{"compound": "reaction CH3NH2* → CH3NH* + H* on Ru/Si-terminated CsCl-type RuSi(110)", "method": "r²SCAN+rVV10//rev-vdW-DF2", "remark": "the same calculation in rev-vdW-DF2 missed its lab check", "activation barrier from the adsorbed reactant [eV]": 1.48, "energy of the transition state relative to the gas-phase reactant [eV]": 0.20}